Simulation summary

the gas-phase reaction Ru(C2H5)Cp(CO)2 + SiH(OSiH3)3 → Ru(Si(OSiH3)3)Cp(CO)2 + C2H6, second reactant: a molecular model of a hydride; surface modeled: silica; r²SCAN-D4//ωB97X-D3(BJ) (remark: not checked against measurements; part of the path wasn't followed, so the barrier may be higher; a far lower saddle may exist); ΔH‡(298 K) relative to separated reactants on the singlet surface 100.1 kJ/mol
Ru(tmm)(CO)2 + NH3 → RuH(NH2)(tmm)(CO)2 (oxidative addition, gas phase), tmm: trimethylenemethane; PW6B95-D3(BJ)//ωB97X-D3(BJ) (remark: the same calculation in ωB97M-V missed its lab check on activation energies); ΔH‡(298 K) relative to separated reactants on the singlet surface 101.5 kJ/mol
the gas-phase protolysis SiH(CH3)3 + CH3OH → Si(CH3)3(OCH3) + H2; PW6B95-D3(BJ)//ωB97X-D3(BJ) (remark: the same calculation in ωB97M-V missed its lab check on activation energies); ΔH‡(298 K) relative to separated reactants on the singlet surface 140.2 kJ/mol
gas-phase reaction TiCl3(NEt2) → TiCl3(NHEt) + C2H4; CCSD(T)//PBE0-D3(BJ) (remark: not checked against measurements); ΔH‡_298K for a single step 290.2 kJ/mol